DFT results

Randomly placed Ti atoms on Ta sites in Ta (Im-3m) (6.0 per 100 lattice sites) was studied in PBEsol, where its typical Ti–Ti NN distance equals 3.58 Å, its typical separation of Ti from its nearest Ta neighbour equals 2.83 Å and its typical Ta–Ta NN distance equals 2.82 Å.